Calculated properties

formula; space group; system; method; Bader charge of Cr (on the site nearest the fault plane) [e]; distance from Cr to its nearest atom (on the site nearest the fault plane) [Å]; Bader charge of Cr (far from the fault) [e]; distance from Cr to its nearest atom (far from the fault) [Å]; relaxation volume (far from the fault) [Å³]
osmium; P6_3/mmc; Cr replacing Os at the I_2 fault, (0001) plane,; r2SCAN; 0.97; 2.674; 0.95; 2.652; -1.8